Computed values

| Compound | Space group | Case | Theory | Remark | Result |
|---|---|---|---|---|---|
| Pd1 Si1 Zr1 | Pnma, no. 62 | r2SCAN structure, axes b < a < c | r2SCAN + spin-orbit coupling | its Fermi surface is small, so slight doping could change this greatly | v_F (Fermi-surface average) 3.38 ×10⁵ m/s |
| a-In-Zn-O (cation ratio In:Zn = 1:3) | - | O atom (neighbours Zn at 2.05 Å (which has 4 O), Zn at 2.05 Å (4 O), Zn at 2.13 Å (3 O), In at 2.16 Å (5 O); 1.91 Å from the defect) at an O vacancy (charge 0; the missing O was bonded to 1 In and 3 Zn; nearest metals Zn at 1.4 Å, Zn at 1.8 Å, In at 2.0 Å, Zn at 2.5 Å and Zn at 3.1 Å), 1 eV broadening, energy scale calibrated to ZnO's measured peak | r2SCAN with a full core hole | not checked against measurements; a learned potential made the glass; the structure isn't a minimum in HSE06 | O K-edge XANES peak height (absolute cross section, peak 1 of 2) 1.04 Mb; cross section at the 2nd of 2 maxima in the O K-edge NEXAFS 0.46 Mb |
| the gas-phase dissociative ionization e⁻ + RhClBr2 → RhClBr⁺ + Br + 2 e⁻ | - | - | ωB97M-V//ωB97X-D3(BJ) | not checked against measurements; a ground state's spin is unsure | thermochemical threshold at 0 K 11.46 eV |
| clean Cu(111) | - | H2 adsorbed on a full inhibitor layer of pyrrole (bound by pyrrole → C4H4N* + ½ H2; 4.0 per nm²), 1.48 nm² cell | r2SCAN+rVV10 | - | minimum interatomic distance between H of the adsorbed molecule and N of the substrate surface 2.85 angstrom; net Bader charge of the adsorbed molecule 0.00 e |
| gas-phase dissociation InMe2(nBu)⁻ → InMe(nBu)⁻ + CH3 | - | - | ωB97M-V//ωB97X-D3(BJ) | not checked against measurements | dissociation energy (T = 0 K) 1.73 eV |
| gaseous GaMe2(OtBu) | - | name: (tert-butoxo)dimethylgallium | binary-encounter-Bethe (BEB) theory on Hartree-Fock orbitals with an ωB97M-V threshold | not checked against measurements | maximum total ionisation cross section by electron impact 20.6 Å²; electron kinetic energy at the ionisation cross-section peak (E_peak) 78 eV |
| gaseous Fe(OAc)3 | - | - | PBE0-D3(BJ) | - | energy of the quartet relative to the sextet 84.8 kJ/mol; energy of the doublet relative to the sextet 84.8 kJ/mol |
| gaseous SnH3Me | - | name: trihydrido(methyl)tin | CCSD(T)//ωB97X-D3(BJ) | not checked against measurements; the ion is at best metastable | adiabatic electron affinity -0.64 eV; vertical detachment energy of the anion 0.77 eV |
| epsilon-CoSi | - | As_Si defect | RPBE | not checked against measurements | V_rel 3.4 Å³; strain derivative of the formation energy under tensile biaxial strain in the (001) plane -53 meV/%; ∂E_form/∂ε for [100] uniaxial loading with free lateral relaxation, tensile strain positive -19 meV/% |
| a-Ga-Zn-O (cation ratio Ga:Zn = 1:2) | - | Ga atom (bonded to 4 O; to 5 O without the defect; 2.75 Å from the defect) at interstitial H (charge -1; as a hydroxyl; nearest metals Ga at 2.3 Å, Zn at 2.4 Å, Ga at 2.7 Å, Ga at 2.8 Å and Zn at 2.9 Å) | HSE06 on r2SCAN geometries | such values missed their lab check; a learned potential made the glass; metals trap two of the electrons, and in HSE06 such forms are almost never as stable as charge +1 | ⁷¹Ga C_Q -23.6 MHz |
| beta-Si3N4 | P6_3/m, no. 176 | Mn_Si defect, net spin 4 μB at charge -1 and 5 μB at charge -2 | DD-r2SCAN | - | E(-/2-) - E_VBM 3.23 eV; E_CBM - E(-/2-) 3.72 eV |
| the aqueous equilibrium [SiF(OH)3] + H2O ⇌ [SiF(OH)4]⁻ + H⁺ | - | - | LC-ωPBE-D3(BJ)/SMD//B3LYP-D4 with no outer waters and a literature proton hydration energy | the same calculation in ωB97M-V/SMD missed its lab check; the method's mean absolute error on like measurements is 4.1 log units | pKa value at 25 °C 11.9 |